First-principles data

h-BN (P63/mmc), -3% biaxial strain in the (0001) plane | LDA | energy relative to the unstrained structure: 61.28 meV per atom | half-trace of the in-plane stress tensor (compression negative): -40.94 GPa